formula, symmetry, system, method, remark, surface energy [J/m2]
(010)-oriented Ge₂Sc₂Se₂Te₃ surface, Cm, 11.4 Å thick, PBEsol, -, 0.2
(010)-oriented Pt₃TeSSe₄ surface, Cm, 5.7 Å thick, r²SCAN, doubtful: it includes the strain energy of another functional's geometry, 0.9
(100)-oriented Li₂Sn₅ surface, P4/mbm, 15.3 Å thick, PET-MAD-S 1.6 (machine-learned potential), -, 0.5
(100)-oriented Al₅PAs₄ surface, I4̄, 13.4 Å thick, LDA, doubtful: it includes the strain energy of another functional's geometry, 1.5